DFT results

intermetallic Ag8Sn in I4/mmm by vdW-DF2 (remark: doubtful) => mean density of states in a window of roughly ±0.4 eV centred on EF 0.287 states/eV per atom
intermetallic CaMgY2 in P4mm, W dopant on a Ca site, sublattice concentration 1/8 by PBEsol => mean density of states in a window of roughly ±0.4 eV centred on EF 1.200 states/eV per atom
L12 Fe3Pt in Pm-3m by HISS => mean density of states in a window of roughly ±0.4 eV centred on EF 0.624 states/eV per atom, spin polarisation near the Fermi level -72.91 %, largest local spin magnetic moment μ_spin 3.330 μ_B [experiment: ordered moment 2.7 μB (Cu3Au type, for Fe, 4.2 K, atomically ordered)]
intermetallic Rh2Cd5 in Pbam by r²SCAN => mean density of states in a window of roughly ±0.4 eV centred on EF 0.373 states/eV per atom
NbWMo2Te8 in Pm, Se substituting for Te (site 7 of 8), 1 in 32 by r2SCAN+D3(BJ) => mean density of states in a window of roughly ±0.4 eV centred on EF 0.331 states/eV per atom
La6P5S in C2/m, neutral vacancy on the P sublattice (site 3 of 3), periodic cell with 36 atoms by PBEsol => mean density of states in a window of roughly ±0.4 eV centred on EF 0.349 states/eV per atom
zirconium tantalum nitride ZrTa2N4 in Cmcm, As dopant on a N site (next to 4 Ta), 4.17% As doping by r²SCAN (remark: doubtful: the cells may differ in a second way, such as a distortion that only some of them made, so their differences needn't come from the stated change) => mean density of states in a window of roughly ±0.4 eV centred on EF 0.222 states/eV per atom
Nb8CN3 in P-3m1, neutral C vacancy, 48-atom cell by r2SCAN+SOC => mean density of states in a window of roughly ±0.4 eV centred on EF 0.485 states/eV per atom